{"formula": "amorphous InGaZnO4 of low density (5.53 g/cm³)", "case": "O atom (bonded to 1 Ga and 2 Zn; 3.55 Å from the defect) at interstitial H (charge +1; as a hydroxyl; nearest metals Ga at 2.3 Å, Zn at 2.6 Å, Zn at 2.9 Å, Zn at 3.6 Å and Zn at 3.6 Å)", "xc": "DFT (r2SCAN)", "remark": "such values missed their lab check; a learned potential made the glass; includes a lasting rearrangement of the glass", "¹⁷O NMR quadrupolar coupling parameter C_Q [MHz]": 5.30, "EFG asymmetry parameter η": 0.36}